First-principles data

With r²SCAN, we obtain for an In atom (with a share of the trapped electrons; neighbours O at 2.16, 2.17, 2.30 and 2.36 Å; nearest metal Ga at 2.66 Å; 4.73 Å from the defect) at an O vacancy holding one H (charge -1; as H on metal; the missing O was bonded to 2 In and 1 Ga; nearest metals In at 2.0 Å, Ga at 2.2 Å, In at 2.3 Å, In at 3.4 Å and Ga at 3.6 Å) in amorphous multicomponent oxide with In, Ga and Zn cations in a mole ratio of 3:1:1 (remark: such values missed their lab check, which had only other elements; a learned potential made the glass; metals trap two of the electrons, and in HSE06 such forms are almost never as stable as charge +1) a nuclear quadrupole interaction constant C_Q(¹¹⁵In) of -302 MHz and an electric-field-gradient (EFG) asymmetry η of 0.41.
With LAK on r²SCAN geometries, we obtain for an In atom (bonded to 5 O and 1 H; to 6 O without the defect; 2.01 Å from the defect) at an O vacancy holding one H (charge +1; as H on metal; the missing O was bonded to 1 In and 2 Ga; nearest metals Ga at 1.9 Å, In at 2.3 Å, Ga at 2.5 Å, Ga at 2.8 Å and Ga at 3.5 Å) in amorphous indium-gallium oxide (1:2 In:Ga) (remark: such values missed their lab check, which had only other elements; a learned potential made the glass) a nuclear quadrupole interaction constant C_Q(¹¹⁵In) of -180 MHz.
Calculations on an In atom (bonded to 5 O; 2.80 Å from the defect) at interstitial H (charge +1; as a hydroxyl; nearest metals Ga at 2.7 Å, Ga at 2.7 Å, In at 2.8 Å, In at 2.8 Å and In at 3.0 Å) in amorphous multicomponent oxide with In, Ga and Zn cations in a mole ratio of 4:1:1 with LAK on r²SCAN geometries (remark: such values missed their lab check, which had only other elements; a learned potential made the glass) yield a nuclear quadrupole interaction constant C_Q(¹¹⁵In) of 160 MHz.
Calculations on an In atom (bonded to 6 O; 2.70 Å from the defect) at interstitial H (charge +1; as a hydroxyl; nearest metals Ga at 2.4 Å, Zn at 2.6 Å, Zn at 2.7 Å, In at 2.7 Å and Ga at 3.0 Å) in amorphous multicomponent oxide with In, Ga and Zn cations in a mole ratio of 2:1:3 with HSE06 on r²SCAN geometries (remark: such values missed their lab check, which had only other elements; a learned potential made the glass) yield a nuclear quadrupole interaction constant C_Q(¹¹⁵In) of -201 MHz.
Calculations on an In atom (bonded to 5 O; 3.55 Å from the defect) at interstitial H (charge -1; as H on metal; nearest metals Zn at 1.6 Å, Zn at 1.7 Å, In at 3.1 Å, In at 3.4 Å and Zn at 3.4 Å) in amorphous multicomponent oxide with In, Ga and Zn cations in a mole ratio of 5:1:6 with r²SCAN (remark: such values missed their lab check, which had only other elements; a learned potential made the glass; usually not the lowest form at this charge; includes a lasting rearrangement of the glass) yield a nuclear quadrupole interaction constant C_Q(¹¹⁵In) of -210 MHz and an electric-field-gradient (EFG) asymmetry η of 0.38.
Calculations on an In atom (bonded to 5 O; 4.00 Å from the defect) at interstitial H (charge -1; as H on metal; nearest metals Zn at 1.6 Å, In at 1.9 Å, In at 2.8 Å, Ga at 3.1 Å and In at 3.4 Å) in amorphous multicomponent oxide with In, Ga and Zn cations in a mole ratio of 3:2:1 with HSE06 on r²SCAN geometries (remark: such values missed their lab check, which had only other elements; a learned potential made the glass; usually not the lowest form at this charge; includes a lasting rearrangement of the glass; the sign means little, as η is near 1) yield a nuclear quadrupole interaction constant C_Q(¹¹⁵In) of -115 MHz.
Calculations on an In atom (bonded to 5 O at 2.08 to 2.42 Å) in amorphous In-Zn oxide (In:Zn = 5:1) (defect-free, quenched sample 3) with r²SCAN with semicore states (remark: such values missed their lab check, which had only other elements; a learned potential made the glass) yield a nuclear quadrupole interaction constant C_Q(¹¹⁵In) of -156 MHz.
With LAK on r²SCAN geometries, we obtain for an In atom (bonded to 4 O; 3.52 Å from the defect) at interstitial H (charge +1; as a hydroxyl; nearest metals Ga at 2.4 Å, Ga at 2.7 Å, Ga at 2.7 Å, Ga at 3.4 Å and In at 3.5 Å) in amorphous multicomponent oxide with In, Ga and Zn cations in a mole ratio of 2:3:1 (remark: such values missed their lab check, which had only other elements; a learned potential made the glass) a nuclear quadrupole interaction constant C_Q(¹¹⁵In) of 188 MHz.
Calculations on an In atom (bonded to 6 O at 2.09 to 2.34 Å) in amorphous indium-gallium oxide (2:1 In:Ga) (sample 5, generated by quenching, no defect introduced) with LAK on r²SCAN geometries (remark: such values missed their lab check, which had only other elements; a learned potential made the glass; the sign means little, as η is near 1) yield a nuclear quadrupole interaction constant C_Q(¹¹⁵In) of 173 MHz.
Calculations on an In atom (bonded to 6 O at 2.12 to 2.53 Å) in amorphous indium-zinc oxide (1:2 In:Zn) (sample 3, generated by quenching, no defect introduced) with LAK on r²SCAN geometries (remark: such values missed their lab check, which had only other elements; a learned potential made the glass) yield a nuclear quadrupole interaction constant C_Q(¹¹⁵In) of 159 MHz.
Calculations on an In atom (with a share of the trapped electrons; neighbours O at 2.10, 2.17, 2.24, 2.37 and 2.49 Å; nearest metal In at 3.07 Å; 1.82 Å from the defect) at an O vacancy with one H 2.2 Å away (charge -1; as H on metal; the missing O was bonded to 2 In and 1 Zn; the metals nearest to the vacant site are In at 1.6 Å, In at 1.8 Å, Zn at 2.3 Å, In at 3.2 Å and In at 3.3 Å) in amorphous In-Zn oxide (In:Zn = 1:1) with HSE06 on r²SCAN geometries (remark: such values missed their lab check, which had only other elements; a learned potential made the glass; the structure isn't a minimum in HSE06; it may ionize in a larger cell; metals trap two of the electrons, and in HSE06 such forms are almost never as stable as charge +1) yield a nuclear quadrupole interaction constant C_Q(¹¹⁵In) of -250 MHz and an electric-field-gradient (EFG) asymmetry η of 0.78.
With LAK on r²SCAN geometries, we obtain for an In atom (bonded to 5 O; 2.94 Å from the defect) at an O vacancy holding two H (charge 0; as two H on metals; the missing O was bonded to 4 In; nearest metals In at 2.1 Å, In at 2.2 Å, In at 2.4 Å, In at 2.9 Å and In at 3.9 Å) in a-In2O3 (remark: such values missed their lab check, which had only other elements; a learned potential made the glass) a nuclear quadrupole interaction constant C_Q(¹¹⁵In) of 255 MHz.
With r²SCAN, we obtain for an In atom (bonded to 6 O; 2.63 Å from the defect) at interstitial H (charge +1; as a hydroxyl; nearest metals Zn at 2.5 Å, Ga at 2.6 Å, In at 2.6 Å, Ga at 2.8 Å and Ga at 2.8 Å) in amorphous multicomponent oxide with In, Ga and Zn cations in a mole ratio of 1:4:1 (remark: such values missed their lab check, which had only other elements; a learned potential made the glass; includes a lasting rearrangement of the glass) a nuclear quadrupole interaction constant C_Q(¹¹⁵In) of 358 MHz and an electric-field-gradient (EFG) asymmetry η of 0.89.
Calculations on an In atom (bonded to 4 O and 1 H; to 5 O without the defect; 1.85 Å from the defect) at interstitial H (charge -1; as H on metal; nearest metals Zn at 1.7 Å, In at 1.9 Å, Zn at 2.8 Å, Zn at 3.0 Å and Zn at 3.4 Å) in amorphous indium-zinc oxide (2:1 In:Zn) with HSE06 on r²SCAN geometries (remark: such values missed their lab check, which had only other elements; a learned potential made the glass; usually not the lowest form at this charge; includes a lasting rearrangement of the glass) yield a nuclear quadrupole interaction constant C_Q(¹¹⁵In) of 208 MHz.
With LAK on r²SCAN geometries, we obtain for an In atom (neighbours O at 2.06, 2.13, 2.14 and 2.32 Å; H at 1.95 Å; nearest metal In at 3.33 Å; 1.95 Å from the defect) at interstitial H (charge -1; as H on metal; nearest metals In at 2.0 Å, In at 2.1 Å, In at 2.1 Å, In at 2.4 Å and In at 4.0 Å) in amorphous indium-gallium oxide (3:1 In:Ga) (remark: such values missed their lab check, which had only other elements; a learned potential made the glass; usually not the lowest form at this charge; the sign means little, as η is near 1) a nuclear quadrupole interaction constant C_Q(¹¹⁵In) of -342 MHz and an electric-field-gradient (EFG) asymmetry η of 0.91.
With LAK on r²SCAN geometries, we obtain for an In atom (bonded to 5 O; 2.96 Å from the defect) at an O vacancy with one H 3.1 Å away (charge -1; as H on metal; the missing O was bonded to 2 Ga and 1 Zn; the metals nearest to the vacant site are In at 1.8 Å, Zn at 2.1 Å, Ga at 2.7 Å, In at 3.0 Å and Ga at 3.1 Å) in amorphous In-Ga-Zn oxide (In:Ga:Zn = 1:1:2) (remark: such values missed their lab check, which had only other elements; a learned potential made the glass; it may ionize in a larger cell; metals trap two of the electrons, and in HSE06 such forms are almost never as stable as charge +1; the sign means little, as η is near 1) a nuclear quadrupole interaction constant C_Q(¹¹⁵In) of -234 MHz.